At the ωB97M-V//r2SCAN+rVV10 level, the reaction Zr(NMe3)* + 4 F* → Zr vacancy + ZrF4(NMe3)(g) at a top Zr atom (originally bonded to 6 F; already out on the surface, 6.4 Å from its lattice site) on fluorinated monoclinic ZrO2(-111), with 18.0 F per nm² (in a rebuilt form of the surface, 1.33 nm² cell) (remark: not checked against measurements; the surface has many rebuilt forms, and lower ones may exist; the surface is metastable, as it has a lower form) shows an energy required for desorption of the etch product of 3.25 eV.

According to LAK on r2SCAN geometries, a Ga atom (bonded to 4 O at 1.86 to 1.92 Å) in amorphous Ga-Zn oxide (Ga:Zn = 1:1) (defect-free, quenched sample 6) (remark: such values missed their lab check; a learned potential made the glass) has a NQCC C_Q for Ga-71 of -15.8 MHz.

At the PBE0-D3(BJ)//ωB97X-D3(BJ) level, the TiCl4···CH3CH2OH precursor complex on the gas-phase protolysis pathway to Ti(CH3CH2O)Cl3 + HCl (S = 0) (remark: not checked against measurements) shows a ΔH(298 K) relative to separated reactants of -48.1 kJ mol⁻¹.

At the r²SCAN level, an O atom (bonded to 3 In and 1 Zn; 3.54 Å from the defect) at interstitial H (charge -1; as a hydroxyl; nearest metals Zn at 2.2 Å, Zn at 2.4 Å, Zn at 2.5 Å, In at 2.7 Å and In at 2.7 Å) in indium zinc oxide (amorphous, 1 In per 2 Zn) (remark: not checked against measurements; a learned potential made the glass; metals trap two of the electrons, and in HSE06 such forms are almost never as stable as charge +1; includes a lasting rearrangement of the glass; without the cell's charged background, about 0.2 eV higher per unit of positive charge; with the core hole its sign may differ) shows an O 1s XPS binding energy shift (initial-state approximation) referenced to the mean of all O sites in the defect-free film of 0.03 eV and a defect-induced initial-state shift in the O 1s binding energy of the same atom of 0.07 eV.

According to r2SCAN on r2SCAN+rVV10 geometries, an N atom (bonded to 2 C and Mo, and to Mo of the surface; one of 3 alike) of intact adsorbed Mo(NMe2)4 on bare Mo(110) (coverage 0.89 per nm²) (remark: partly dissociated, with a bond stretched by over 18%) has a ground-state q_Bader(N) of -1.19 e, a Bader charge on N in the core-hole state, including the charge of the hole of -1.18 e, an adsorbate's uptake of Bader electrons in response to core ionisation (overstates the charge transfer) of 0.72 and a spread of the N 1s initial-state shifts across like atoms (highest minus lowest) of 0.22 eV.

At the r2SCAN+rVV10 on rescaled rev-vdW-DF2 geometries level, S in place of one Si atom 0.4 Å below the Si-terminated ZrSi2(021) surface (axes c < a < b) (remark: the same calculation in rev-vdW-DF2 missed its lab check on pure metals) shows an E_f(S_Si) referenced to H2S(g) − H2(g) and solid Si of -1.71 eV and a segregation energy ΔE_seg referenced to a like site 5.3 Å beneath the surface (negative values favour this site) of -1.69 eV.

At the r²SCAN level, a Ga atom (bonded to 4 O; 2.34 Å from the defect) at interstitial H (charge +1; as a hydroxyl; nearest metals Ga at 2.3 Å, In at 2.6 Å, In at 2.7 Å, In at 2.9 Å and In at 2.9 Å) in amorphous indium gallium zinc oxide with an atomic ratio of In:Ga:Zn = 2:3:1 (remark: not checked against measurements; a learned potential made the glass; without the cell's charged background, about 0.2 eV higher per unit of positive charge; with the core hole its sign may differ) shows a Ga 1s XPS binding energy shift (initial-state approximation) referenced to the mean of all Ga sites in the defect-free film of -0.10 eV and a defect-induced initial-state shift in the Ga 1s binding energy of the same atom of 0.00 eV.

At the DD-RSH-CAM level, Ge on Cd's site in zinc-blende CdTe in F-43m shows an emission bandwidth at 300 K for electron capture by a center of charge +1 of 0.32 eV.

At the r²SCAN level, Br bound to the Ru vacancy in cubic ruthenium monosilicide in Pm-3m (8 Si and 4 Ru around the bromine atom) (remark: not checked against measurements; the small cell strains the interstitial, raising its energy) shows an E_b of interstitial Br to the vacancy (no ZPE, E_b > 0 for attraction) of 4.92 eV and a binding energy E_b between the vacancy and the Br interstitial (zero-point vibrations included, positive if binding is favourable) of 4.94 eV.

According to RPBE//r2SCAN+rVV10, the reaction Ti* + 4 F* + 2 HCOOH(g) → Ti vacancy + TiF2(HCOO)2(g) + 2 HF(g) at a top Ti atom (originally bonded to 4 O and 2 F) on fluorinated anatase TiO2(101), with 10.3 F per nm² (1.16 nm² supercell) (remark: r2SCAN+rVV10 missed its lab check on which materials etch) has an overall reaction energy per atom removed of 2.35 eV.

According to RPBE at r2SCAN's lattice, Si on Al's site next to a vacancy of N in wurtzite AlN in P63mc (charge -1, Cs symmetry) has an average distance between the defect Si atom and 3 neighboring N atoms of 1.854 Å.

At the LAK on r2SCAN geometries level, an O atom (bonded to 2 In and 1 Ga at 1.94 to 2.09 Å) in amorphous In-Ga-Zn oxide (In:Ga:Zn = 1:2:1) (defect-free, quenched sample 5) (remark: such values missed their lab check; a learned potential made the glass) shows a ¹⁷O quadrupolar coupling constant C_Q of 5.24 MHz.

At the LAK ΔSCF on r2SCAN geometries level, a Ga atom (neighbours O at 1.89, 1.90, 1.94, 1.98 and 2.08 Å; nearest metal Zn at 3.20 Å; 2.57 Å from the defect) at interstitial H (charge +1; as a hydroxyl; nearest metals Zn at 2.3 Å, Ga at 2.4 Å, Zn at 2.5 Å, Ga at 2.6 Å and Zn at 3.1 Å) in amorphous indium gallium zinc oxide with an atomic ratio of In:Ga:Zn = 1:1:4 (remark: not checked against measurements; a learned potential made the glass; includes a lasting rearrangement of the glass; without the cell's charged background, about 0.2 eV higher per unit of positive charge) shows a XPS chemical shift ΔE_b of the Ga 2p level relative to its mean in the defect-free film of 0.56 eV.

According to optB88-vdW//rev-vdW-DF2, an adlayer of CH on Al-terminated Ni2Al3(10-11) (1.21 nm² cell) (remark: not checked against measurements) has an integral formation energy per adsorbate at 0.8 nm⁻², CH4(g)/H2(g) references of 0.03 eV, an integral formation energy per adsorbate at 4.1 nm⁻², CH4(g)/H2(g) references of 0.17 eV, an integral formation energy per adsorbate at 5.0 nm⁻², CH4(g)/H2(g) references of 0.38 eV, an integral formation energy per adsorbate at 5.8 nm⁻², CH4(g)/H2(g) references of 0.52 eV and an integral formation energy per adsorbate at 8.3 nm⁻², CH4(g)/H2(g) references of 0.83 eV.

At the r2SCAN molecular dynamics level, one impact of a neutral 35 eV Ar atom on bare amorphous Al2O3 (normally incident, aimed 0.79 Å from O at depth 0.6 Å and 0.88 Å from Al at depth 1.2 Å, substrate temperature 0 K, depths relative to the highest substrate atom, negative above it) (remark: one trajectory, not a mean; a learned potential made the glass) shows a potential energy change at 232.9 fs of 12.53 eV.

At the r2SCAN ΔSCF on HSE06 geometries level, an O atom (bonded to 2 Si at 1.64 to 1.66 Å with an angle of 137°; 1.7 Å from the defect's centre; 1.9 Å into the amorphous SiO2 from the interface) at a Si dangling bond (backed by two O and one Si) (charge 0; spin moment 1 μB; 1.4 Å into the amorphous SiO2 from the interface) in a stack of SiO2-on-silicon system with (111) substrate orientation (remark: atoms' shifts narrowly missed their lab check; one small model of the interface; the mean of any spin-split line) shows an O 1s core-level shift relative to the same atom in the defect-free structure of -0.16 eV.

According to r²SCAN, a Ga atom (bonded to 5 O; to 4 O without the defect; 2.69 Å from the defect) at an O vacancy (charge 0; the missing O was bonded to 2 Ga and 1 Zn; nearest metals Ga at 1.3 Å, Zn at 1.9 Å, Ga at 2.7 Å, Zn at 2.8 Å and In at 3.4 Å) in amorphous indium gallium zinc oxide with an atomic ratio of In:Ga:Zn = 2:1:2 (remark: such values missed their lab check; a learned potential made the glass; includes a lasting rearrangement of the glass) has a NQCC C_Q for Ga-71 of -24.3 MHz and an asymmetry η_Q of the quadrupole coupling tensor of 0.77.

At the LAK on r2SCAN+rVV10 geometries level, 2H-phase MoTe2 (P63/mmc) with 2% V-for-Mo substitution (dopant concentration 2.6×10²⁰ cm⁻³) (layered crystal in bulk form, neutral dopant superlattice, r2SCAN+rVV10 cell parameters of the undoped host, SOC excluded) (remark: not checked against measurements) shows a ΔE_VBM (doped − undoped, lowest sublevel, minority spin) of -0.135 eV, a minority-spin spectral weight of the lowest VBM sublevel of 11 %, a dopant-induced shift ΔE of the second-lowest sublevel of the minority-spin valence-band edge of 0.063 eV and a spectral weight of the 2nd-lowest sublevel of the split VB edge for minority spin of 85 %.

According to r²SCAN, interstitial O paired with Cl sitting off-centre in the Ru vacancy in hexagonal ruthenium metal in P63/mmc (supercell of 96 sites, d(Cl–O) = 3.02 Å, no host neighbors in common, CN(Cl–Ru) = 3, CN(O–Ru) = 4) has a minimum O-Ru distance of 1.88 Å.

According to GGA-PBEsol, diffusion of the pair of substitutional B and a vacancy on Si sites along the coincidence interface of tetragonal WSi2(110) with Ti-terminated TiN(111) (coincidence-site match of 4:9 surface cells, θ = 0.2°, TiN strain 1.2%, 0.4%) (remark: the same calculation in r2SCAN missed its lab check; an idealized interface) has an energy change on moving the defect from bulk WSi2 to the boundary (negative if energetically favourable) of -1.16 eV.

According to harmonic transition-state theory on r2SCAN+rVV10//rev-vdW-DF2, the reaction Rh(Cp)* + O* → Rh(cyclo[CCHCHCHCH])* + OH* on Rh(100) (remark: the same calculation in rev-vdW-DF2 missed its lab check on barriers; an adsorbate's ring lies on the surface, and has nearly left its metal) has a lg(k_rev/s⁻¹) at 300 °C, site-normalised, unit coverages of -2.0.

At the transition-state theory on HSE06-D3(BJ)//r2SCAN+rVV10 with a CCSD(T) cluster correction level, the reaction N-H* + SiH3Cl → N-SiH3* + HCl (first ligand exchange) on β-Si3N4(0001) functionalized with 6.0 NH2 and 6.0 NH per square nanometer (cell area 1.50 nm²) (remark: r2SCAN+rVV10 missed its lab check on barriers; this method's largest rise lies between other states) shows a lg(k/s⁻¹) from an intermediate at 100 °C of 5.5, a lg(k/s⁻¹) from an intermediate at 200 °C of 7.0, a lg(k/s⁻¹) from an intermediate at 300 °C of 7.9 and a lg(k/s⁻¹) from an intermediate at 400 °C of 8.6.

According to r2SCAN on r2SCAN+rVV10 geometries, an O atom (in Cl2HOTi; bonded to H and Ti, and to Ga of the surface) of the adsorbed product of the step O-TiCl3* + H2O → O-TiCl2(OH)* + HCl (earlier: TiCl4 binds at O-H and loses Cl as HCl) on amorphous InGaZnO4 bearing 6.9 OH groups per square nanometer (coverage = 0.86/nm2) (remark: one small patch, and a learned potential made the glass; the surface is metastable, as it has a lower form; the product may have lower forms) has a ground-state q_Bader(O) of -1.27 e, a Bader charge on O in the core-hole state, including the charge of the hole of -0.78 e and an adsorbate's uptake of Bader electrons in response to core ionisation (overstates the charge transfer) of 0.25.

At the PBEsol on r2SCAN+rVV10 geometries level, a short-circuited Ir(111)/Hf0.5Zr0.5O2(111)/Ir(111) capacitor with the film in the ferroelectric Pca2_1 phase (6 cation planes thick, ordered alloy, fcc Ir strained to fit the film, abrupt single-domain model, polarization counted from cubic fluorite, polarized from bottom to top, with one O vacancy just under cation plane 3 from the bottom (by its place in the cubic fluorite), on a site that is fourfold in the bulk, one per 45 Å², neutral cell) (remark: not checked against measurements; includes a local reversal of the film's polarization; includes a change in the film far from the defect) shows an E_f(vacancy) (vs. O2 at 0 K, uncorrected) of 5.55 eV.

At the TASK level, substitutional Ga on the Si site near the interface of SiO2 on the polar faces of Al0.25Ga0.75N (interface 2, Al0.25Ga0.75N (000-1) (N face)/amorphous SiO2, d = 1.2 Å into the SiO2, site bonded to 1 N + 3 O atoms) (remark: one site in one model; includes a wider rearrangement of the stack; involves a charge at which the stack's own anions bond to each other; the same calculation in HSE06 missed its lab check) shows a defect effective U parameter centered on charge state 0 of -1.00 eV.

At the r2SCAN+rVV10 level, the band of the Mo-Cl stretch of Cl bonded to Mo (mixed with the Hf-O stretch of O bonded to Hf and Mo; Hf-O stretch of OH bonded to two Hf; 2 modes per cell) at the reacting site after the step O-H* + MoO2Cl2 → O-MoO2Cl* + HCl on hydroxylated monoclinic HfO2(-111) with terminal and bridging OH densities of 2.3 and 2.3 nm⁻² respectively (1.3 nm² surface cell) (remark: the product may have lower forms) shows a mean bond distance of the stretching bonds of 2.270 Å and a Cartesian IFC between the bonded atoms in the bond direction of 13.7 eV/Å².

According to r²SCAN, an In atom (bonded to 6 O; 3.83 Å from the defect) at an O vacancy holding one H (charge +1; as H on metal; the missing O was bonded to 2 In, 1 Ga and 1 Zn; nearest metals Ga at 1.9 Å, In at 2.3 Å, Zn at 2.5 Å, In at 2.7 Å and In at 3.9 Å) in amorphous In-Ga-Zn oxide (In:Ga:Zn = 4:1:1) (remark: such values missed their lab check, which had only other elements; a learned potential made the glass) has a ¹¹⁵In NQCC (C_Q) of 180 MHz and an asymmetry η_Q of the quadrupole coupling tensor of 0.66.

At the r2SCAN+rVV10//rev-vdW-DF2 level, Cl(ads) on CoAl(110) with mixed Al–Co termination and 17.6 Co(ads) per nm² already present (supercell area of 0.91 nm²) (remark: the same calculation in rev-vdW-DF2 missed its lab check on clean surfaces; the energy of spin polarization is rev-vdW-DF2's; the slab's lower magnetic state isn't used) shows an adsorption energy ΔE_ads (exothermic negative) of -4.45 eV.

According to r2SCAN+rVV10, polar orthorhombic (Pca2_1) ZrO2, Y on 3.12% of cation sites, Gd on 3.12% of cation sites, compensating O vacancies on 1.56% of O sites (fully relaxed Zr30YGdO63 supercell, one special quasi-random structure) (remark: not checked against measurements) has a mean optical dielectric constant of 4.98.

At the rev-vdW-DF2 level, RhCl adsorbed on the mixed aluminum/rhodium-terminated (110) face of RhAl already covered with 4.0 chlorine atoms per square nanometer (supercell area of 1.01 nm²) shows a shortest Rh–Al bond length between adsorbate and surface of 2.33 Å, a shortest Rh(adsorbate)–Rh(surface) bond length of 2.70 Å, a shortest Cl–Rh bond length between adsorbate and surface of 2.50 Å and an intra-adsorbate Rh–Cl bond length of 2.35 Å.

At the RPBE ΔSCF on r2SCAN+rVV10 geometries level, a C atom (bonded to H and 2 C) of intact adsorbed hexafluoroacetylacetone (enol) on TiN(111) with NH adsorbed at 100% of the lattice positions that the next N atoms would occupy (coverage = 1.08/nm2) (remark: its lab check passed, but had no case like this; an idealized termination; a bond of the surface opens) shows a binding energy of the C 1s photoemission line (zero at the Fermi level, calibrated using one measured line) of 284.83 eV.

At the RPBE//r2SCAN+rVV10 level, the reaction Y(HCOO)2* + F* → Y vacancy + YF(HCOO)2(g) at a top Y atom (originally bonded to 3 O and 3 F) on fluorine-terminated bixbyite-type Y2O3(111) with a F surface density of 3.1 nm⁻² (1.94 nm² supercell) (remark: not checked against measurements; a state may be metastable) shows an energy required for desorption of the etch product of 4.72 eV.